Computed values

crystal  system  theory  remark  result
hydroxylated monoclinic HfO2(-111), with 2.3 terminal OH, 2.3 bridging OH and 2.3 H2O per nm²  recoil ejection of H from the surface, topmost H, bonded to 1 surface O atom, initial velocity along the outward normal, 1.31 nm² supercell, T = 0 K  r²SCAN  not checked against measurements  frozen-atom removal energy (to take neutral H far away with every atom frozen) 5.09 eV
clean MgO(100) after replacing O with 2 F at 0.7 nm⁻²  recoil ejection of MgF2 from the surface, MgF<sub>2</sub> incl. shared ligands, outward surface-normal kick, 4 Mg-O, 5 F-Mg surface bonds, Mg 1.41 Å below the top atom, 1.41 nm² cell, 0 K  r2SCAN+rVV10 on r2SCAN geometries  not checked against measurements  frozen-atom removal energy (to take neutral MgF2 far away with every atom frozen) 14.15 eV
Si0.5Ge0.5(100)-(2×1), with one H on each dimer atom, then modified (H replaced by Cl: 0.8 per nm²)  recoil ejection of Cl from the surface, kick along the outward normal to the Cl atom, which has 1 Cl-Si bond to the surface and is outermost, 1.22 nm² cell at 0 K  PBEsol on r2SCAN geometries  not checked against measurements  frozen-atom removal energy (to take neutral Cl far away with every atom frozen) 4.43 eV
(110) surface of molybdenum, initially bare, with 21.5 hydrogen atoms added per square nanometer  recoil ejection of H from the surface, PKA: outermost H with 2 H–Mo bonds to the surface, direction: outward normal, cell: 0.84 nm², temperature: 0 K  r²SCAN  this method missed its lab check on differences between elements' cohesive energies  frozen-atom removal energy (to take neutral H far away with every atom frozen) 2.63 eV
initially bare Al(110), then modified (added F: 6.7 per nm²)  recoil ejection of F from the surface, kick along the outward normal to the F atom, which has 1 F-Al bond to the surface and is outermost, 0.90 nm² cell at 0 K  PBEsol on r2SCAN geometries  the same calculation in r2SCAN missed its lab check on differences between elements' cohesive energies  frozen-atom removal energy (to take neutral F far away with every atom frozen) 7.41 eV
F-modified Ge(100) (15.6 F atoms/nm² added to the clean p(2×2) buckled-dimer surface)  recoil ejection of GeF3 from the surface, center-of-mass impulse on GeF<sub>3</sub> along the outward normal, with its Ge atom 1.12 Å below the highest atom and 1 Ge-Ge bond to the substrate, cell area 1.28 nm², T = 0 K  PBEsol on r2SCAN geometries  the same calculation in r2SCAN missed its lab check on differences between elements' cohesive energies  frozen-atom removal energy (to take neutral GeF3 far away with every atom frozen) 2.70 eV
Si(100)-(2×1):H surface (initially one H per dimer atom) with HF added at a coverage of 5.1 nm⁻²  recoil ejection of SiF3 from the surface, center-of-mass impulse on SiF<sub>3</sub> along the outward normal, with its Si atom 1.48 Å below the highest atom and 1 Si-Si bond to the substrate, cell area 1.18 nm², T = 0 K  r²SCAN  this method missed its lab check on differences between elements' cohesive energies  frozen-atom removal energy (to take neutral SiF3 far away with every atom frozen) 3.24 eV
initially bare Cu(111), then modified (added H: 1.5 per nm²)  recoil ejection of Cu from the surface, kick along the outward normal to the Cu atom, which has 9 Cu-Cu and 1 Cu-H bonds to the surface and lies 0.96 Å below the highest atom, 0.66 nm² cell at 0 K  PBEsol on r2SCAN geometries  the same calculation in r2SCAN missed its lab check on differences between elements' cohesive energies  frozen-atom removal energy (to take neutral Cu far away with every atom frozen) 5.09 eV
monoclinic ZrO<sub>2</sub>(001) fluorinated with 7.5 bridging F/nm²  recoil ejection of ZrF2 from the surface, ZrF<sub>2</sub> incl. shared ligands, outward surface-normal kick, 4 Zr-O, 2 F-Zr surface bonds, Zr 1.14 Å below the top atom, 1.07 nm² cell, 0 K  RPBE on r2SCAN geometries  not checked against measurements  frozen-atom removal energy (to take neutral ZrF2 far away with every atom frozen) 14.48 eV
rearranged form of amorphous InGaZnO4 with OH, then modified (OH replaced by Br: 6.9 per nm²)  recoil ejection of ZnBr from the surface, kick along the outward normal to the group ZnBr as a whole with ligands that it shared with its neighbours, which has 2 Zn-O, 1 Zn-Br, 1 Br-In and 1 Br-Zn bonds to the surface and whose Zn lies 1.66 Å below the highest atom, 1.16 nm² cell at 0 K  PBEsol on r2SCAN geometries  not checked against measurements; a learned potential made the glass  frozen-atom removal energy (to take neutral ZnBr far away with every atom frozen) 6.11 eV
unterminated wurtzite-phase ZnO(10-10)  recoil ejection of O from the surface, momentum imparted along the outward normal to O lying 0.99 Å below the uppermost atom and held to the surface by 4 O-Zn bonds, 1.34 nm² surface cell at 0 K  RPBE on r2SCAN geometries  not checked against measurements  frozen-atom removal energy (to take neutral O far away with every atom frozen) 5.91 eV
initially bare W(110), then modified (added H: 10.6 per nm²)  recoil ejection of WH from the surface, kick along the outward normal to the group WH as a whole with ligands that it shared with its neighbours, which has 10 W-W, 2 W-H and 2 H-W bonds to the surface and whose W lies 1.06 Å below the highest atom, 0.85 nm² cell at 0 K  PBEsol on r2SCAN geometries  the same calculation in r2SCAN missed its lab check on differences between elements' cohesive energies  frozen-atom removal energy (to take neutral WH far away with every atom frozen) 11.93 eV
restructured form of amorphous Al<sub>2</sub>O<sub>3</sub> with OH  recoil ejection of H2O from the surface, recoil group: whole H<sub>2</sub>O, direction: outward normal, surface attachment: 1 O-Al bond, depth of group's O below highest atom: 1.98 Å, cell: 1.11 nm², temperature: 0 K  RPBE on r2SCAN geometries  not checked against measurements; a learned potential made the glass  frozen-atom removal energy (to take neutral H2O far away with every atom frozen) 1.12 eV
α-quartz SiO2(10-10) with 7.6 vicinal silanols per nm²  recoil ejection of Si(OH) from the surface, T = 0 K, supercell area 1.31 nm², outward normal recoil of the whole Si(OH) species, with its Si atom 1.35 Å deeper than the topmost atom and 3 Si–O bonds to the surface  RPBE on r2SCAN geometries  not checked against measurements  frozen-atom removal energy (to take neutral Si(OH) far away with every atom frozen) 14.86 eV
initially bare TiN(100) with 11.2 O_N substitutions per nm²  recoil ejection of TiO from the surface, kick along the outward normal to the entire TiO group with the ligands it shares with neighbours, 4 Ti–O and 3 O–Ti surface bonds, Ti 0.88 Å beneath the top atom, cell area 0.71 nm², 0 K  PBEsol on r2SCAN geometries  not checked against measurements  frozen-atom removal energy (to take neutral TiO far away with every atom frozen) 9.87 eV
diamond(100)-(2×1), with one H on each dimer atom  recoil ejection of CH from the surface, whole CH group kicked along the outward surface normal, 3 C–C bonds to the surface, group's C atom 1.01 Å below the topmost atom, 1.01 nm² cell, 0 K  r2SCAN+rVV10 on r2SCAN geometries  the same calculation in r2SCAN missed its lab check on differences between elements' cohesive energies  frozen-atom removal energy (to take neutral CH far away with every atom frozen) 11.81 eV
MoS<sub>2</sub> monolayer after addition of Cl at an areal density of 2.9 per square nanometre  recoil ejection of Cl from the surface, momentum imparted along the outward normal to Cl lying 4.29 Å below the uppermost atom and held to the surface by 2 Cl-Mo bonds, 1.40 nm² surface cell at 0 K  RPBE on r2SCAN geometries  not checked against measurements  frozen-atom removal energy (to take neutral Cl far away with every atom frozen) 2.80 eV
single free-standing layer of hexagonal BN  recoil ejection of N from the surface, kicked atom N, the highest in the slab, with 3 N-B bonds to the surface, launched at 25° to the outward surface normal, azimuth random among open directions, cell area 4.06 nm², 0 K  PBEsol on r2SCAN geometries  not checked against measurements  frozen-atom removal energy (to take neutral N far away with every atom frozen) 13.56 eV
bare GaN(10-10)  recoil ejection of N from the surface, kick along the outward normal to the N atom, which has 3 N-Ga bonds to the surface and is outermost, 0.99 nm² cell at 0 K  HSE06 on r2SCAN geometries  not checked against measurements  frozen-atom removal energy (to take neutral N far away with every atom frozen) 6.98 eV
bare (010) surface of β-Ga<sub>2</sub>O<sub>3</sub> in a reconstructed form  recoil ejection of O from the surface, kicked atom O, the highest in the slab, with 2 O-Ga bonds to the surface, launched at 50° to the outward surface normal, azimuth random among open directions, cell area 1.37 nm², 0 K  PBEsol on r2SCAN geometries  not checked against measurements  frozen-atom removal energy (to take neutral O far away with every atom frozen) 6.65 eV
zinc-blende ZnS(110), with one H2S for each top Zn, a third of them split into SH and H  recoil ejection of H2S from the surface, recoil group: whole H<sub>2</sub>S, direction: outward normal, surface attachment: 1 S-Zn bond, depth of group's S below highest atom: 0.76 Å, cell: 1.22 nm², temperature: 0 K  r2SCAN+rVV10 on r2SCAN geometries  not checked against measurements  frozen-atom removal energy (to take neutral H2S far away with every atom frozen) 1.14 eV
bare GaSb(110)  recoil ejection of Sb from the surface, kick along the outward normal to the Sb atom, which has 3 Sb-Ga bonds to the surface and is outermost, 1.58 nm² cell at 0 K  r²SCAN  not checked against measurements  frozen-atom removal energy (to take neutral Sb far away with every atom frozen) 5.14 eV
bare bixbyite In2O3(111)  recoil ejection of O from the surface, kicked atom O, the highest in the slab, with 3 O-In bonds to the surface, launched at 25° to the outward surface normal, azimuth random among open directions, cell area 1.78 nm², 0 K  RPBE on r2SCAN geometries  not checked against measurements; not converged with the k-mesh  frozen-atom removal energy (to take neutral O far away with every atom frozen) 5.28 eV